Calculated properties

With HSE06 + SOC, we obtain for n-type conduction in Zr3PbO4F6 [Fm-3m] a S at carrier concentration 1e+18 cm⁻³ and T = 900 K of -735 μV K⁻¹, a S at carrier concentration 1e+19 cm⁻³ and T = 900 K of -536 μV K⁻¹, a S at carrier concentration 1e+20 cm⁻³ and T = 900 K of -338 μV K⁻¹ and a S at carrier concentration 1e+21 cm⁻³ and T = 900 K of -133 μV K⁻¹.
With DFT-r2SCAN, we obtain for Bi2DyO4Br [P4/mmm] a vibrational free energy at 50 K of 46 meV/atom, a vibrational free energy at 100 K of 43 meV/atom, a vibrational free energy at 200 K of 27 meV/atom, a vibrational free energy at 298 K of 1 meV/atom, a vibrational free energy at 600 K of -116 meV/atom and a vibrational free energy at 1000 K of -328 meV/atom.
Calculations on hole-type charge carriers in Bi2Si2O7 [C2/m] with r2SCAN + SOC yield a maximum S²σ/τ at room temperature of 8.8 ×10¹⁰ W/(m K² s), a maximum S²σ/τ at 600 K of 21 ×10¹⁰ W/(m K² s) and a maximum S²σ/τ at 900 K of 32 ×10¹⁰ W/(m K² s).
With r2SCAN+rVV10, we obtain for IrGaS3 [P2_1/m] (at T = 600 K) a lattice contribution to the thermal conductivity of 7.3 W/mK, a κ_lat without phonon-isotope scattering of 7.3 W/mK, a phonon thermal conductivity κph in grains of size 100 nm of 4.5 W/mK, a lattice contribution to the thermal diffusivity of 3.6 mm²/s, an isochoric heat capacity Cv of 2.00 MJ/(m³ K) and a heat-capacity-weighted anharmonic linewidth-to-frequency ratio in percent of 2.4.